{"compound": "TiPtSi", "space_group": "F-43m", "method": "r²SCAN", "net magnetic moment μ [μB per atom]": 0.0}
{"compound": "ZrNi2Zn3", "space_group": "Imm2", "method": "r²SCAN", "net magnetic moment μ [μB per atom]": 0.0}